Hf2Zr3O10 [I4/mmm], -1.5% equibiaxial strain in (001)
functional: DFT-PBE
average electron effective mass: 0.80 m0

Ti2CN [C2/m], R-3m order
functional: GFN1-xTB (tight binding)
configurational energy (C2/m ordering taken as zero): 1.906 meV/atom

Li2NbBiO6 [R-3]
functional: SevenNet-l3i5 (machine-learned potential)
volume per atom: 12 Å³ per atom

BaSrHf2O6 [Imm2]
functional: DFT-PBEsol
density ρ: 8.124 g/cm3
average nearest-neighbor distance: 2.178 Å
length of lattice vector a: 5.813 Å
unit-cell parameter b: 8.183 Å
unit-cell edge length c: 5.826 Å
mean bond length between the Hf site and its 6 nearest neighbours: 2.072 Å

WMoSi4 [P2], +3% equibiaxial strain in (001)
functional: DFT-PBEsol
calculated VBM–CBM gap: 0.0 eV

Ta2WRu9 [P4/mmm], -0.5% equibiaxial strain in (001)
functional: DFT-PBEsol
length of lattice vector a: 3.819 Å
unit-cell edge length c: 11.61 Å
density ρ: 14.27 g/cm3
average nearest-neighbor distance: 2.692 Å
minimum distance from W to its nearest neighbors: 2.684 Å
longest center-to-vertex distance in the W coordination polyhedron: 2.701 Å

cubic Ca3PCl3, [110]–[001] shear strain: +3.6%
functional: DFT-PBEsol
E_strain: 2.171 meV/atom
shearing stress (τ): 0.762 GPa

ZrO2 [P4_2/nmc]
functional: SevenNet-l3i5+D3(BJ) (machine-learned potential)
bulk modulus: 171 GPa
measured: ZrO2 (phase not stated): bulk modulus 212 GPa

NaSrNiF6 [P-31c]
functional: PBE+U
length of lattice vector a: 5.567 Å
unit-cell edge length c: 10.08 Å

defect chalcopyrite HgGa2S4, +1% uniaxial deformation along [001]
functional: PBE+D3(BJ)
calculated Eg (direct): 1.750 eV
measured: unstrained HgGa2S4 (thiogallate, I-4): smallest direct gap 2.84 eV (300 K, optical)

InBNSb [P3m1], +0.75% equibiaxial strain in (11-20)
functional: DFT-PBEsol
electronic density of states at the Fermi level N(EF): 0.168 states/eV per atom
E_strain: 1.232 meV/atom
average in-plane stress (σxx + σyy)/2 (tensile > 0): 1.543 GPa

TiSiC2 [R3m], +2% uniaxial strain along [0001], other dimensions held
functional: DFT-PBEsol
calculated Eg (direct): 1.297 eV

Nb2AsP [Imm2]
functional: PET-OMat-S (machine-learned potential)
remark: without LO-TO splitting
highest optical phonon frequency at Γ: 358 cm-1

ZrSiC2 [P6_3mc]
functional: DFT-HSE06
calculated Eg (direct): 1.282 eV

Ge3SiO8 [P2/m], +2.4% equibiaxial strain in (010)
functional: rigid-ion Morse (force field)
volume per atom: 9 Å³ per atom

InAlAsSb [R3m], in the InGaAsSb lattice
functional: MACE-MPA-0 (machine-learned potential)
lowest optical-branch frequency at the BZ center (negative for an imaginary mode): 40.84 cm-1

NbCoCu [Imma]
functional: DFT-r2SCAN
net spin moment: 0.7 μB per atom

CsTlCl3 [Fm-3m]
functional: DFT-r2SCAN
hole effective mass (harmonic mean over directions): 0.613 m0

InGaO3 [Cm], -2.4% uniaxial deformation along [010]
functional: DFT-PBE
average transverse strain: 0.606 %

CsRb [P4/mmm], -2.4% equibiaxial strain in (001)
functional: AM05
D(E) averaged from about 0.2 eV below to about 0.2 eV above EF: 1.012 states/eV per atom
average electron speed at the Fermi level: 4.798 10⁵ m/s

B8N7P [Pm], +1.6% uniaxial deformation along [010]
functional: GFN1-xTB (tight binding)
volume per atom: 7 Å³ per atom

Hf3Nb3Al6C10 [P-3m1]
functional: SevenNet-l3i5 (machine-learned potential)
bulk modulus: 205 GPa

NiAgCu2 [I-4m2], +2.4% uniaxial deformation along [110]
functional: DFT-PBEsol
D(E) averaged from about 0.2 eV below to about 0.2 eV above EF: 0.460 states/eV per atom
average electron speed at the Fermi level: 5.794 10⁵ m/s
E_strain: 2.639 meV/atom
σ (uniaxial, tension positive): 2.703 GPa

In2SeS [P-3m1], +1% equibiaxial strain in (0001)
functional: PBE+D3(BJ)
lattice strain Δd/d0 of the (0001) planes: -0.701 %